First-principles data

PbHgS₂ (C2/m, #12) by r2SCAN+rVV10 -> calculated density 8.403 g/cm³, mean nearest-neighbour distance 2.783 angstrom, cell parameter a 7.126 angstrom, unit-cell edge length b 4.022 angstrom, unit-cell parameter c 6.983 angstrom, lattice angle β of the conventional cell 111.3 degrees
BaOCl (C2/m, #12) by HSE06+D3 -> calculated density 4.356 g/cm³, mean nearest-neighbour distance 2.379 angstrom, cell parameter a 6.999 angstrom, unit-cell edge length b 5.503 angstrom, unit-cell parameter c 7.489 angstrom, lattice angle β of the conventional cell 93.81 degrees
In₃NPAs (Imm2, #44) by r²SCAN -> calculated density 5.662 g/cm³, mean nearest-neighbour distance 2.408 angstrom, cell parameter a 4.025 angstrom, unit-cell edge length b 4.029 angstrom, unit-cell parameter c 16.80 angstrom, mean distance between the In site and its first-shell neighbors 2.413 angstrom
Sr₂MnO₃ (Immm, #71) by r²SCAN -> calculated density 5.229 g/cm³, mean nearest-neighbour distance 2.140 angstrom, cell parameter a 3.576 angstrom, unit-cell edge length b 3.894 angstrom, unit-cell parameter c 12.69 angstrom, average nearest-neighbor distance at the 4-coordinate Mn site 1.953 angstrom
MgCdB₄C₄ (P2/m, #10) by r²SCAN -> calculated density 3.780 g/cm³, mean nearest-neighbour distance 1.745 angstrom, cell parameter a 4.647 angstrom, unit-cell edge length b 2.771 angstrom, unit-cell parameter c 7.778 angstrom, lattice angle β of the conventional cell 90.33 degrees
Hf₂TiSnC₄ (P3m1, #156) by r²SCAN -> calculated density 7.846 g/cm³, mean nearest-neighbour distance 2.107 angstrom, cell parameter a 3.575 angstrom, unit-cell parameter c 10.93 angstrom, average nearest-neighbor distance at the 4-coordinate Sn site 2.210 angstrom
TaNbW₂Mo₈ (P1̄, #2) by r²SCAN -> calculated density 12.17 g/cm³, mean nearest-neighbour distance 2.729 angstrom, cell parameter a 5.268 angstrom, unit-cell edge length b 6.349 angstrom, unit-cell parameter c 6.931 angstrom, average distance between Nb and its 8 nearest neighbours 2.770 angstrom
AgNiP (F4̄3m, #216) by r²SCAN -> calculated density 7.302 g/cm³, mean nearest-neighbour distance 2.443 angstrom, cell parameter a 5.643 angstrom, average nearest-neighbor distance at the 4-coordinate Ag site 2.443 angstrom
Cd₃ZnSe₄ (R3m, #160) by r²SCAN -> calculated density 5.469 g/cm³, mean nearest-neighbour distance 2.577 angstrom, cell parameter a 4.245 angstrom, unit-cell parameter c 41.93 angstrom, average nearest-neighbor distance at the 4-coordinate Se site 2.609 angstrom
FrK₃I₄ (Cmmm, #65) by HSE06 -> calculated density 3.515 g/cm³, mean nearest-neighbour distance 3.613 angstrom, cell parameter a 10.46 angstrom, unit-cell edge length b 14.75 angstrom, unit-cell parameter c 5.194 angstrom, average nearest-neighbor distance at the 6-coordinate I site 3.689 angstrom
PdCo₈ (I4/mmm, #139) by r²SCAN -> calculated density 9.396 g/cm³, mean nearest-neighbour distance 2.455 angstrom, cell parameter a 7.587 angstrom, unit-cell parameter c 3.549 angstrom, average nearest-neighbor distance at the 12-coordinate Co site 2.518 angstrom
NbWSiP (Imm2, #44) by r²SCAN -> calculated density 9.020 g/cm³, mean nearest-neighbour distance 2.487 angstrom, cell parameter a 3.265 angstrom, unit-cell edge length b 3.429 angstrom, unit-cell parameter c 11.04 angstrom, average nearest-neighbor distance at the 6-coordinate Si site 2.547 angstrom
Hf2CO (P4/mmm) by r²SCAN -> calculated density 13.30 g/cm³, mean nearest-neighbour distance 2.285 angstrom, cell parameter a 3.243 angstrom, unit-cell parameter c 4.569 angstrom, average nearest-neighbor distance at the 6-coordinate Hf site 2.290 angstrom
Nb3SnS7Se (P3m1) by r2SCAN+D3(BJ) -> calculated density 4.705 g/cm³, mean nearest-neighbour distance 2.512 angstrom, cell parameter a 3.410 angstrom, unit-cell parameter c 24.57 angstrom, average nearest-neighbor distance at the 6-coordinate Nb site 2.508 angstrom
CoNiTe₄ (P2₁/c, #14) by r²SCAN -> calculated density 8.178 g/cm³, mean nearest-neighbour distance 2.587 angstrom, cell parameter a 6.357 angstrom, unit-cell edge length b 6.336 angstrom, unit-cell parameter c 6.333 angstrom, lattice angle β of the conventional cell 90.79 degrees
BaNi₂Cd (R3̄m, #166) by r²SCAN -> calculated density 6.661 g/cm³, mean nearest-neighbour distance 2.652 angstrom, cell parameter a 4.435 angstrom, unit-cell parameter c 16.12 angstrom, average nearest-neighbor distance at the 7-coordinate Ni site 2.628 angstrom